Compound  Case  Functional  Remark  Result
Cl interstitial in 1:4:1 (In:Ga:Zn) amorphous In-Ga-Zn oxide  EF at the CBM, referenced to ½Cl2  HSE06 (relaxed in HSE06)  a learned potential made the glass; not checked against measurements  σ of the defect formation energy E^f over all sampled sites for q = -1 0.55 eV
O vacancy in amorphous In-Ga-Sn-Zn oxide (In:Ga:Sn:Zn = 2:1:1:2)  EF at the CBM, referenced to ½O2  DFT-r2SCAN  a learned potential made the glass; not checked against measurements  σ of the defect formation energy E^f over all sampled sites for q = +2 0.73 eV
N on O's site in amorphous Ga-Zn oxide (Ga:Zn = 1:2)  Fermi level at the conduction band minimum, against ½N2 and ½O2  DFT-r2SCAN  a learned potential made the glass; not checked against measurements, and a related check on crystals missed; a single hole may be bound too weakly  σ of the defect formation energy E^f over all sampled sites for q = 0 0.19 eV
interstitial H in amorphous SnO2  Fermi level at the conduction band minimum, against ½H2  DD-PBE0  a learned potential made the glass; not checked against measurements  σ of the defect formation energy E^f over all sampled sites for q = +1 0.29 eV; RMS deviation of the formation energy from its site average (q = -1, q = -1 limited to hydride configurations) 0.58 eV
one H sitting in an O vacancy of amorphous In-Y oxide having In:Y = 5:1  EF = E_CBM, μ referenced to ½O2 and ½H2  DFT-r2SCAN  a learned potential made the glass; not checked against measurements  σ of the defect formation energy E^f over all sampled sites for q = +1 0.14 eV
H interstitial in amorphous In-Zn-O (In:Zn = 1:5)  EF at the CBM, referenced to ½H2  DFT-r2SCAN  a learned potential made the glass; not checked against measurements  RMS deviation of the formation energy from its site average (q = -1, q = -1 limited to hydride configurations) 0.32 eV
H interstitial in 3:1:2 (In:Hf:Zn) amorphous In-Hf-Zn oxide  EF at the CBM, referenced to ½H2  DD-PBE0  a learned potential made the glass; not checked against measurements  σ of the defect formation energy E^f over all sampled sites for q = +1 0.27 eV; RMS deviation of the formation energy from its site average (q = -1, q = -1 limited to hydride configurations) 0.34 eV
substitutional Cl on the O site in amorphous In-Ga-O (In:Ga = 1:2)  EF = E_CBM, μ referenced to ½Cl2 and ½O2  DD-PBE0  a learned potential made the glass; not checked against measurements  σ of the defect formation energy E^f over all sampled sites for q = +1 0.65 eV